DFT results

hexagonal GaCu3CdMg (P63mc, No. 186) / DFT-PBEsol / ΔE_f: -0.19 eV per atom
tetragonal Pd6TaMg (P4/mmm, No. 123) / BLYP / ΔE_f: -0.56 eV per atom